Calculations on CsTlMnBr4 (space group P2_1/m, no. 11) with HSE06 yield a calculated energy gap of 4.35 eV. With r2SCAN, we obtain for VW4Mo (space group P-3m1, no. 164) a calculated energy gap of 0.00 eV. With HSE06, we obtain for CsAcSnS3 (space group P2_1/m, no. 11) a calculated energy gap of 1.66 eV. With HSE06, we obtain for CuClF4 (space group P2/c, no. 13) a calculated energy gap of 1.46 eV. With r2SCAN+U, we obtain for KTlNiF6 (space group P-31c, no. 163) a calculated energy gap of 3.09 eV. With r2SCAN, we obtain for Y4Au9Al13 (space group P-6m2) a calculated energy gap of 0.00 eV. With r2SCAN, we obtain for RbNa2BN2 (space group I4/mmm, no. 139) a calculated energy gap of 2.58 eV. Calculations on TaO2At (space group Cmcm) with HSE06 yield a calculated energy gap of 0.89 eV. With HSE06, we obtain for CuNb2O6 (space group C2/m, no. 12) a calculated energy gap of 3.56 eV. Experimentally, CuNb2O6 (phase not stated) has a band gap of 1.9 eV (powder, p-type, solution combustion synthesis, calcined at 600 C). With HSE06, we obtain for RuH2Cl6 (space group C2/c, no. 15) a calculated energy gap of 1.48 eV. Calculations on La2ZrPt4Ga3 (space group P-4m2, no. 115) with r2SCAN yield a calculated energy gap of 0.00 eV. Calculations on Ag2BiAsSe4 (space group Imma, no. 74) with HSE06 yield a calculated energy gap of 0.28 eV.